DFT results

Task: estimate the r2SCAN result for GeAs2S2Te2 (Imm2, no. 44).
Answer: formation energy 0.05 eV per atom

Task: estimate the rev-vdW-DF2 result for copper(I) vanadate (P-3m1, no. 164).
Answer: formation energy -1.33 eV per atom

Q: What does SevenNet-0 (machine-learned potential) give for IrBaNa2O4 (I-4m2, no. 119)?
A: The formation energy is -1.55 eV per atom.

Task: estimate the PBEsol result for PtPdMg4Ba2 (Pm, no. 6).
Answer: formation energy -0.49 eV per atom

Q: What does PBEsol give for Sn2Mg2SbPAs2 (P1, no. 1)?
A: The formation energy is -0.21 eV per atom.

Q: What does RPA@r²SCAN give for Al3Cu2Sc (P6/mmm, no. 191) (remark: doubtful: it includes the strain energy of another functional's geometry)?
A: The formation energy is -0.33 eV per atom.

Q: What does PBEsol give for In3Au4Sb (I4/mmm, no. 139)?
A: The formation energy is -0.12 eV per atom.

Q: What does AM05 give for Rh2MnMg (R-3m, no. 166) (remark: doubtful: it includes the strain energy of another functional's geometry)?
A: The formation energy is -0.24 eV per atom.

Q: What does AM05 give for Cu3Ta (Fm-3m, no. 225)?
A: The formation energy is 0.12 eV per atom.

Q: What does LDA give for Sr2Ni3Ag4 (Fmmm) (remark: doubtful: it includes the strain energy of another functional's geometry)?
A: The formation energy is -0.02 eV per atom.

Task: estimate the SevenNet-l3i5 (machine-learned potential) result for TiNbC (R3m).
Answer: formation energy -0.58 eV per atom

Q: What does PBEsol+SOC give for Pt3Ta (Fm-3m, no. 225)?
A: The formation energy is -0.41 eV per atom.

Task: estimate the r²SCAN+rVV10 result for Sn2GeZnO4 (Pm, no. 6).
Answer: formation energy -1.29 eV per atom

Task: estimate the SCAN result for AgNi4La (F-43m, no. 216) (remark: doubtful: it includes the strain energy of another functional's geometry).
Answer: formation energy -0.12 eV per atom

Q: What does PBEsol give for SnZn5Ca5Li (Imm2, no. 44)?
A: The formation energy is -0.26 eV per atom.

Q: What does MACE-MPA-0 (machine-learned potential) give for GaAu2Mn (Pmmm, no. 47) (remark: doubtful: it relaxed to a cell whose proportions differ from the given one's by over 8%)?
A: The formation energy is -0.09 eV per atom.